* a-InZnO (In:Zn = 2:1), In atom (neighbours O at 2.07, 2.19, 2.22, 2.27 and 2.35 Å; H at 1.83 Å; nearest metal In at 3.12 Å; 1.83 Å from the defect) at interstitial H (charge -1; as H on metal; nearest metals In at 1.8 Å, In at 2.1 Å, In at 2.4 Å, Zn at 3.0 Å and Zn at 3.1 Å): r²SCAN (remark: not checked against measurements; a learned potential made the glass; usually not the lowest form at this charge; without the cell's charged background, about 0.2 eV higher per unit of positive charge; with the core hole its sign may differ) initial-state chemical shift of the In 1s binding energy from its mean in the defect-free film -0.20 eV, initial-state ΔBE(In 1s) vs. the same atom without the defect -0.15 eV
* gas-phase dissociative electron attachment e⁻ + MgCp(OtBu) → MgCp⁻ + OtBu: PBE0-D3(BJ)//ωB97X-D3(BJ) (remark: not checked against measurements) reaction threshold energy from thermochemistry at 0 K 3.00 eV
* COOH on Rh(111) in the presence of preadsorbed Cp (1.3 × 10¹⁴ cm⁻²), 1.57 nm² of surface per periodic cell: RPBE//rev-vdW-DF2 (remark: the same calculation in rev-vdW-DF2 missed its lab check on clean surfaces; the clean surface's cell may differ in width) adsorption energy penalty vs. the clean surface (positive = weaker binding) -0.01 eV
* gaseous Mo(CO)4(SMe2), name: tetracarbonyl(dimethyl sulfide)molybdenum: G0W0@ωB97X-D3(BJ)//ωB97X-D3(BJ) (remark: not checked against measurements) ionisation energy of occupied level 1, counted from the highest, degenerate levels grouped 7.4 eV, ionisation energy of occupied level 2, counted from the highest, degenerate levels grouped 7.6 eV, ionisation energy of occupied level 3, counted from the highest, degenerate levels grouped 10.3 eV, ionisation energy of occupied level 4, counted from the highest, degenerate levels grouped 12.7 eV, ionisation energy of occupied level 5, counted from the highest, degenerate levels grouped 13.2 eV, ionisation energy of occupied level 6, counted from the highest, degenerate levels grouped 13.8 eV
* the aqueous cleavage of the Ge-Ge bond of Ge(OH)2F-GeH3 (a cluster model of germanium) by HF2⁻, 3 further explicit waters, etchant at 1 mol/L, an alternative to the lowest path found, associative path: r²SCAN-D4/SMD//B3LYP-D4 (remark: this method missed its lab check; the vibrations don't confirm a saddle; ωB97M-V's barriers for Ge and SiGe are far above those from measured etch rates) Gibbs free energy barrier at 25 °C (largest rise from the reactants or any preceding minimum) 125.8 kJ mol⁻¹
* Ru(PF$_3$)$_5$ adsorbed on Ru(0001) already carrying 5.7 NH adsorbates per square nanometre, 1.59 nm² of surface per periodic cell: RPBE//rev-vdW-DF2 (remark: the same calculation in rev-vdW-DF2 missed its lab check on clean surfaces) ΔE$_{ads}$ (negative for stable adsorption) 0.39 eV, adsorption energy penalty vs. the clean surface (positive = weaker binding) -0.03 eV
* a-GaZnO (Ga:Zn = 5:1), Ga atom (bonded to 4 O at 1.78 to 1.90 Å), non-defective cell, melt-quench realization 3: r²SCAN with semicore states (remark: such values missed their lab check; a learned potential made the glass) nuclear quadrupole coupling constant C_Q of ⁷¹Ga -24.4 MHz
* hydrogen-terminated germanium (111) with one Ge-H bond per top-layer atom, etch step (*Ge)GeH2Cl → *GeCl + GeH2(g) (GeH2 leaving), computational cell spanning 1.25 nm² in the surface plane: HSE06-D3(BJ)//r²SCAN+rVV10 with a ωB97M-V cluster correction (remark: r2SCAN+rVV10 missed its lab check on barriers; the products lie above the transition state; the saddle covers only part of the step) ΔE‡ 1.64 eV, ΔE$_{overall}$ (maximum of later-state minus earlier-state energy, incl. desorption) 2.12 eV
* bare, unpassivated ($\bar{1}$11) surface of the monoclinic polymorph of HfO$_2$, O atom (in C11H10Co2O5; bonded to C, and to Hf of the surface; one of 2 alike) of the adsorbed product of the step CCTBA → CO* + C11H10Co2O5* (CCTBA dissociates at its Co-C bond), at a coverage of 0.76/nm²: HSE06 ΔSCF on r²SCAN+rVV10 geometries (remark: not checked against measurements; the product may have lower forms; less sure, as electrons probably drifted into a level that the hole pulls down) core-level O 1s binding-energy shift (relative to O bonded to C in gaseous CCTBA) -0.63 eV
* 4H-silicon carbide in P6$_3$mc, P replacing C neighboring Ti replacing Si (P$_{\mathrm{C}}$–Ti$_{\mathrm{Si}}$), 4H polytype, charge 0, spin 1/2, on the quasi-cubic site of C and the quasi-cubic site of Si, about Cs symmetry, nucleus: C with 4 Si at 1.87 to 1.89 Å, 4.04 Å from the atom with the most spin, mean of 2 alike: r²SCAN on HSE06 geometries (remark: not fully relaxed; in a test radical the isotropic part was over 25% off the all-electron value) ¹³C isotropic hyperfine parameter a$_{iso}$ 20.8 MHz, dipolar ¹³C hyperfine coupling constant T (A∥ = a$_{iso}$ + 2T) 1.02 MHz
* aqueous [Ce(C4H2O4)(H2O)8]⁺, capped square antiprismatic, doublet, ligand bound by 1 carboxyl O; ligand, in any protonation state: maleate: ωB97M-V/SMD//B3LYP-D4 with 12 explicit outer waters Σq_IAO(outer H2O) 0.20 e
* HfZrO$_4$ (HZO) in Pc, Ga replacing Hf neighboring W replacing Hf (Ga$_{\mathrm{Hf}}$–W$_{\mathrm{Hf}}$), polar orthorhombic phase, Hf and Zr in alternate (001) planes, charge 0, spin 1/2, about C1 symmetry, nucleus: O with 1 Ga at 2.07 Å, 2 Zr at 2.17 to 2.32 Å and 1 W at 2.21 Å, 2.21 Å from the atom with the most spin: r²SCAN on HSE06 geometries ¹⁷O quadrupolar coupling constant C$_Q$ -1.86 MHz, local spin population from Voronoi analysis 0.030 electrons
* Fe-substituted GaN in the zinc blende structure, with a Fe cation site fraction of 4.17%, zero stress, one Ga$_{46}$Fe$_2$N$_{48}$ special quasirandom structure (SQS): LDA (remark: not checked against measurements) lattice parameter a 4.457 Å
* amorphous In-Ga-Zn oxide (In:Ga:Zn = 2:3:1), O atom (bonded to 1 In and 2 Ga; 2.57 Å from the defect) at interstitial H (charge -1; as H on metal; nearest metals In at 1.9 Å, In at 2.0 Å, Ga at 2.7 Å, In at 3.1 Å and Zn at 3.2 Å): r²SCAN (remark: not checked against measurements; a learned potential made the glass; usually not the lowest form at this charge; includes a lasting rearrangement of the glass; without the cell's charged background, about 0.2 eV higher per unit of positive charge; with the core hole its sign may differ) initial-state chemical shift of the O 1s binding energy from its mean in the defect-free film 0.13 eV, initial-state ΔBE(O 1s) vs. the same atom without the defect -0.26 eV
* AlMe2(OiPr) adsorbed on Si(111), with one Cl on each top Si atom, molecular adsorbate, areal density 0.87 nm⁻²: r²SCAN+rVV10 (remark: at best metastable, as a reacted form is lower in r2SCAN+rVV10) Bader net charge on the adsorbed molecule or its fragments 0.02 e, change in vacuum level on adsorption 0.05 eV
* 2 added H at a regular Si-Si bond near the Si$_4$O$_5$N$_2$/Si(001) interface, 0.1 Å deep in a-Si$_4$O$_5$N$_2$, measured from interface 2: HISS (remark: one site in one model; a metastable level in HSE06; the passivant doesn't stay bonded at the defect; the defect moves or rebonds away from this site; includes a wider rearrangement of the stack; the same calculation in HSE06 missed its lab check) thermodynamic transition level ε(+2/+1) relative to the Si valence band maximum 0.63 eV